Computed values

HSE gives monoclinic PdAl2F8 (C2/m) (remark: doubtful: a missing or small moment may come from starting with too little spin, or none) a calculated bandgap of 2.25 eV.
GGA-PBEsol gives tetragonal Sc4CPb2 (I4/mmm) a cell volume per atom of 21.0 A^3/atom.
MACE-MPA-0 (machine-learned potential) gives orthorhombic BaCaZnBi2 (Cmc21) (remark: without LO-TO splitting) a maximum zone-center phonon frequency (no LO-TO splitting) of 192 cm⁻¹.
HSE06+D3(BJ) predicts that monoclinic In3BN2Sb2 (Pm) has a formation energy per atom of 0.04 eV/atom.